Calculated properties

TaSi2 in Fddd, (001) surface, 6.5 Å film | DFT (PBEsol) | work function 4.48 eV; vs lab value: TaSi2 (P6222): work function = 4.71 eV (298 K)